Simulation summary

| formula | system | method | remark | oxygen-17 quadrupolar coupling C_Q [MHz] |
|---|---|---|---|---|
| low-density amorphous structure of InGaZnO4 at 5.53 grams per cubic centimetre | O atom (bonded to 1 In, 2 Ga and 1 Zn; 2.29 Å from the defect) at interstitial H (charge -1; as a hydroxyl; nearest metals Zn at 2.5 Å, Ga at 2.6 Å, In at 2.7 Å, Zn at 2.8 Å and Ga at 3.0 Å) | LAK on r2SCAN geometries | such values missed their lab check; a learned potential made the glass; the structure isn't a minimum in HSE06; metals trap two of the electrons, and in HSE06 such forms are almost never as stable as charge +1; includes a lasting rearrangement of the glass | -2.03 |